DFT results

1. LuLaS₃ (space group Cmcm): MACE-MPA-0 (machine-learned potential) B_0 73 GPa
2. MgCsRbCl₄ (space group I4mm): DFT (PBEsol) C33 38.60 GPa, C44 5.63 GPa, isotropic Poisson ratio (VRH) 0.297, aggregate compressional wave velocity V_P 3.341 km/s, shear sound speed (polycrystalline) 1.795 km/s, θ_D from elastic constants 193.2 K
3. ZnZr₃ (space group Pm3̄m): DFT (PBEsol) ΔH_f -0.16 eV per atom
4. LiNbCoAl (space group F-43m): revPBE0 cell volume per atom 12.9 Å³/atom
5. SiGeCl₄ (space group Pmn2₁), ε_biax = +3% in the (100) plane: DFT-LDA calculated minimum direct energy gap 1.991 eV
6. SnNi₂ (space group Fd3̄m): optB88-vdW ΔH_f 0.00 eV per atom
7. Mo₅W₂Zr (space group I4/mmm), cell parameters taken from TaW₂Mo₅: HSE06 hybrid DFT mean density of states in a window of roughly ±0.2 eV centred on E_F 0.410 states/eV per atom
8. PbSnSi₂O₈ (space group C2/m): HSE06 hybrid DFT calculated VBM–CBM gap 2.71 eV
9. TaW₅N₆ (space group P3m1): r2SCAN meta-GGA cell volume per atom 11.9 Å³/atom
10. Al₄ScSb₅ (space group I4̄): r2SCAN meta-GGA lowest ω_opt(Γ) (< 0 if imaginary) 66.88 cm⁻¹
11. zinc-blende AlP (space group F-43m), +3% biaxial strain in the (111) plane: r2SCAN meta-GGA lattice constant a 5.563 angstrom, mass density 2.239 g/cm³, mean nearest-neighbour distance 2.375 angstrom, d_min(Al–first shell) 2.375 angstrom, distance from Al to its farthest first-shell neighbor 2.420 angstrom, out-of-plane strain ε_⊥ for the (111) orientation -1.443 %; vs measured: unstrained AlP (F-43m): density 2.42 g/cm³; unstrained AlP (cubic, F-43m): a = 5.451 Å
12. infinite-layer CuCaO₂, uniaxial strain ε = +2% along [100]: PBEsol+DMFT highest long-lived on-site d-electron moment in the paramagnetic (PM) phase 0.243 μ_B, maximum short-time (τ = 0) d-shell moment 0.793 μ_B, quasiparticle mass enhancement factor m*/m_b 2.106
13. BiSbAs₂ (space group R3m), uniaxial strain ε = -0.5% along [11̄00]: optPBE-vdW (remark: doubtful) Fermi velocity averaged over the Fermi surface 4.824 10⁵ m/s
14. NiMnO₂ (space group Cmmm): DFT (PBEsol) mean density of states in a window of roughly ±0.2 eV centred on E_F 0.657 states/eV per atom, spin polarisation of the electronic states near the Fermi level 15.00 %, largest single-site spin moment (m_max) 3.828 μ_B
15. CoLa₂Ge (space group R3m), cell parameters taken from La₂CoSi: AM05 mean density of states in a window of roughly ±0.2 eV centred on E_F 1.087 states/eV per atom, Fermi velocity averaged over the Fermi surface 2.244 10⁵ m/s
16. Mn₃FeB₂ (space group Fmm2): r2SCAN meta-GGA lattice constant a 4.027 angstrom, length of lattice vector b 7.002 angstrom, c 7.225 angstrom, mass density 7.899 g/cm³, mean nearest-neighbour distance 2.102 angstrom, d_min(Mn–first shell) 2.135 angstrom